Calculations on a C atom (in C6H19N3Sb; bonded to 3 H and N; C-N 1.48 Å; one of 2 alike) of reacted Sb(NMe2)3 (turned into C6H19N3Sb (with H from the slab, on O)) on α-cristobalite SiO2(101) surface with 4.9 single silanol groups per nm² (areal coverage of 0.61 per square nanometer) with PBEsol ΔSCF on r2SCAN+rVV10 geometries (remark: not checked against measurements; other products may be lower; less sure, as electrons probably drifted into a level that the hole pulls down) yield a core-level C 1s binding-energy shift (relative to C bonded to 3 H and N in gaseous Sb(NMe2)3) of 0.84 eV.